Simulation summary

Task: estimate the r2SCAN result for Ga$_3$Nb$_2$Zr$_3$ in #193.
Answer: field gradient Vzz (Zr) -5.25 ×10²¹ V/m², field gradient's asymmetry (Zr) 0.52, quadrupole coupling size (Zr) 22.3 MHz, highest NQR line (Zr) 6.39 MHz, field gradient Vzz (Nb) -2.25 ×10²¹ V/m² and field gradient's asymmetry (Nb) 0.00

Q: What does r2SCAN give for ZnRu$_5$Ta$_4$ in #123?
A: The colour CIELAB (L*) is 78, the colour CIELAB (a*) is 0.00, the colour CIELAB (b*) is -1 and the colour CIELAB (C*) is 1.

Task: estimate the r2SCAN+rVV10 shifted to the HSE06 gap result for C$_3$H$_7$ClFN in #14.
Answer: refractive index at 589 nm (along b) 1.62, refractive index at 589 nm (nearly perpendicular to the bc plane) 1.63 and refractive index at 589 nm (at 5° from c) 1.66

Task: estimate the r2SCAN+rVV10 result for LaAgTeS in R-3m.
Answer: field gradient Vzz (Ag) -0.68 ×10²¹ V/m², field gradient's asymmetry (Ag) 0.00, field gradient Vzz (La) 4.01 ×10²¹ V/m², field gradient's asymmetry (La) 0.00, quadrupole coupling size (La) 20.0 MHz and highest NQR line (La) 4.28 MHz

Task: estimate the r2SCAN result for HfZr2TiN in P4/mmm.
Answer: mean Bader charge (Hf) 0.44 e, mean Bader charge (Zr) 0.79 e, mean Bader charge (Ti) 0.09 e and mean Bader charge (N) -2.10 e

Q: What does r2SCAN give for Ti5Ge4 in Pnma?
A: The elastic constant (C44) is 100 GPa, the elastic constant (C55) is 83.3 GPa and the elastic constant (C66) is 69.1 GPa.

Q: What does r2SCAN give for Sn$_4$NbTi in #140?
A: The unscreened plasma energy of free electrons is 3.41 eV, the least unscreened plasma energy over polarisations is 3.07 eV, the lowest plasmon is 15.64 eV, the sunlight absorbed by an opaque piece is 44 %, the daylight through a 10 nm film is 25 % and the width of hyperbolic range is 0.00 eV.

Task: estimate the r2SCAN+rVV10 result for the 57Fe Mössbauer spectrum of La3FeSb in Pm-3m.
Answer: isomer shift against α-iron (Fe) -0.31 mm/s and quadrupole splitting (Fe) 0.00 mm/s

Task: estimate the r2SCAN+U shifted to the HSE06 gap result for AmMnSbO$_6$ in #163.
Answer: computed onset above band gap 0.11 eV, onset of direct absorption at 10 per μm 2.49 eV, direct absorption at 589 nm 0.00 per μm and efficiency of an ideal solar cell 0.5 μm thick by direct absorption 13.5 %

Q: What does r2SCAN give for SnZn$_2$Rh$_4$Mg in #123?
A: The absorption of a small sphere in water (400 to 700 nm) is 18 μm²/μm³ and the absorption of a small sphere in water (700 to 1350 nm) is 7.2 μm²/μm³.

Task: estimate the r2SCAN+rVV10 result for BiZnBa$_2$As in #36.
Answer: shear modulus 19.0 GPa, Young's modulus 48.7 GPa, Poisson ratio 0.28, density 6.11 g/cm³, hydrostatic bulk modulus 36.4 GPa and universal anisotropy index 0.67

Q: What does HSE06 give for CuNiF4 in Pc?
A: The computed band gap is 4.44 eV.

Q: What does r2SCAN give for In$_8$Mg$_3$ in #12?
A: The nearest neighbours (In–In) is 3.19 Å and the nearest neighbours (Mg–In) is 3.21 Å.

Q: What does r2SCAN give for AuBaF$_6$ in #2?
A: The electrons per atom (filled shells, Ba 5p) is 6.0, the band centre from the valence band top (filled shells, Ba 5p) is -10.05 eV, the electrons per atom (filled shells, Au 5d) is 8.3, the band centre from the valence band top (filled shells, Au 5d) is -4.79 eV, the electrons per atom (filled shells, F 2p) is 5.6 and the band centre from the valence band top (filled shells, F 2p) is -3.24 eV.

Task: estimate the r2SCAN result for InAuPt$_6$ in #123.
Answer: absorption of a small sphere in water (400 to 700 nm) 16 μm²/μm³ and absorption of a small sphere in water (700 to 1350 nm) 3.6 μm²/μm³

Task: estimate the r2SCAN result for LaCuZn2Ga in Imm2.
Answer: absorption of a small sphere in water (400 to 700 nm) 22 μm²/μm³ and absorption of a small sphere in water (700 to 1350 nm) 5.3 μm²/μm³

Task: estimate the r2SCAN result for GaSc$_3$O$_6$ in #36.
Answer: nearest neighbours (Ga–O) 1.82 Å and nearest neighbours (Sc–O) 2.05 Å

Task: estimate the r2SCAN+rVV10 result for Th$_2$Tl$_3$NaTe$_6$ in #12.
Answer: formation energy -1.03 eV/atom

Q: What does r2SCAN shifted to the HSE06 gap give for RhAg$_2$KF$_6$ in #148?
A: The onset of direct absorption at 1 per μm is 4.32 eV, the computed onset above band gap is 0.53 eV, the onset of direct absorption at 10 per μm is 5.32 eV, the direct absorption at 589 nm is 0.00 per μm and the efficiency of an ideal solar cell 0.5 μm thick by direct absorption is 0.0 %.

Q: What does r2SCAN give for Hf3Fe8Sn in R3m?
A: The magnetisation is 1.07 T and the spin polarisation at Fermi level is -8 %.

Task: estimate the r2SCAN result for Nb2W4Si5 in Ibam.
Answer: interband ε2 (3 eV) 17 and interband ε2 (5 eV) 12

Task: estimate the r2SCAN + SOC result for AuKH$_3$ in #139.
Answer: r2SCAN gap with the coupling 1.97 eV

Task: estimate the r2SCAN+rVV10 shifted to the HSE06 gap result for Tl$_2$NaRbBr$_4$ in #10.
Answer: refractive index at 589 nm (along b) 1.96, refractive index at 589 nm (at 6° from a) 1.97 and refractive index at 589 nm (nearly perpendicular to the ab plane) 1.99

Q: What does r2SCAN+U give for PdFeTeO$_6$ in #5?
A: The hole mass (along b) is 12 m_e and the hole mass (at 11° from [101]) is 30 m_e.